Calculated properties

Ta2ZrMoC4 [Pmmm] by DFT (r2SCAN) -> formation energy -0.63 eV/atom
GaIr₃ [Cmmm, #65] by rVV10 -> formation energy -0.12 eV/atom
In₄Ni [Pm3̄m, #221] by SCAN (remark: doubtful: it includes the strain energy of another functional's geometry) -> formation energy -0.04 eV/atom
ordered Sc₀.₅Ga₀.₅N [R3m, #160] by DFT (PBEsol) -> formation energy -1.08 eV/atom
zinc blende cadmium selenide [F4̄3m, #216] by PET-OMat-S (machine-learned potential) -> formation energy -0.63 eV/atom; vs measured: CdSe (α, P63mc): formation enthalpy -139 kJ/mol (298.15 K, from vapour pressure at 813-1013 K, Knudsen effusion)
AlBeInS₂Se₂ [C2, #5] by DFT-LDA -> formation energy -0.85 eV/atom
Hg₂Pb₃Se₃Te₂ [Cm, #8] by WC (remark: doubtful: it includes the strain energy of another functional's geometry) -> formation energy -0.29 eV/atom
BaCuZn₂ [R3m, #160] by PET-OMAD-S (machine-learned potential) -> formation energy -0.14 eV/atom
Fr2KH3 [I4/mmm] by LDA+SOC -> formation energy -0.22 eV/atom
Au₃CuI₄ [P4̄3m, #215] by PBEsol+SOC (remark: doubtful: it includes the strain energy of another functional's geometry) -> formation energy -0.06 eV/atom
SrMgAu2Ge2 [P-3m1] by hybrid DFT (HSE06) (remark: doubtful: it includes the strain energy of another functional's geometry) -> formation energy -0.50 eV/atom
CaF₄Tl₂ [I4/mmm, #139] by hybrid DFT (HSE06) -> formation energy -2.72 eV/atom
Br₆In₂Se [I4/m, #87] by DFT (PBEsol) -> formation energy -0.53 eV/atom
ClInO₃Sr₂ [P4/nmm, #129] by SCAN+rVV10 -> formation energy -2.66 eV/atom
AlScSi [I4₁md, #109] by DFT (r2SCAN) -> formation energy -0.47 eV/atom
Cs2MgPbCl6 [Fm-3m] by hybrid DFT (HSE06) -> formation energy -1.83 eV/atom
AlCTaTi [P6₃mc, #186] by r²SCAN+SOC -> formation energy -0.77 eV/atom
Zn2TeS [P1] by HSE06+D3(BJ) -> formation energy -0.63 eV/atom
Al₂NbTi₃ [P3̄m1, #164] by RPA@r²SCAN -> formation energy -0.32 eV/atom
Hf2ZrNbN4 [P-6m2] by TM -> formation energy -1.68 eV/atom
GaI₄In₂Na [P2/m, #10] by MACE-MPA-0 (machine-learned potential) -> formation energy -0.77 eV/atom
TiHfNbIr [F-43m] by r²SCAN+SOC -> formation energy -0.53 eV/atom
Sr2Ir3Ge [R-3m] by optB88-vdW -> formation energy -0.50 eV/atom
Ag₂CdS₄Si [I4̄2m, #121] by hybrid DFT (HSE06) -> formation energy -0.57 eV/atom